DFT results

At the r2SCAN+rVV10 level, PuOI in P4/nmm shows a mean Bader charge (Pu) of 2.00 e, a mean Bader charge (O) of -1.33 e and a mean Bader charge (I) of -0.67 e. At the r2SCAN meta-GGA level, YNi12B6 in Cmc21 shows a mean Bader charge (Y) of 1.87 e, a mean Bader charge (Ni) of -0.02 e and a mean Bader charge (B) of -0.28 e. According to r2SCAN meta-GGA, LuPd2Si in Pnma has a mean Bader charge (Lu) of 1.73 e, a mean Bader charge (Pd) of -0.90 e and a mean Bader charge (Si) of 0.08 e. According to r2SCAN meta-GGA, RbCr4TiSe8 in C2/m has a mean Bader charge (Rb) of 0.84 e, a mean Bader charge (Cr) of 1.25 e, a mean Bader charge (Ti) of 1.65 e and a mean Bader charge (Se) of -0.93 e.